Calculated properties

Calculations on Ca$_4$Au$_2$BiP (P2/m, #10) with r2SCAN meta-GGA yield a formation energy of -1.0 eV/atom.

With BEEF-vdW, we obtain for Sc5In3N8 (R-3m) (remark: doubtful: it includes the strain energy of another functional's geometry) a formation energy of -1.0 eV/atom.

Calculations on MoPt (P4/mmm, #123) with PET-OMat-S (machine-learned potential) yield a formation energy of -0.3 eV/atom.

With DFT (PBEsol), we obtain for Ge$_3$C (R$\bar{3}$m, #166) a formation energy of 0.5 eV/atom.

With HSE06 hybrid DFT, we obtain for Cu$_4$Si$_2$S$_4$TeSe (Cm, #8) a formation energy of -0.5 eV/atom.

Calculations on Sn3Ge3Si2 (R3m) with DFT (PBEsol) yield a formation energy of 0.1 eV/atom.

Calculations on CaFeS$_2$O$_8$ (C2/m, #12) with AM05 (remark: doubtful: it includes the strain energy of another functional's geometry) yield a formation energy of -1.7 eV/atom.

Calculations on MgPdNiIn (F-43m) with r2SCAN meta-GGA yield a formation energy of -0.4 eV/atom.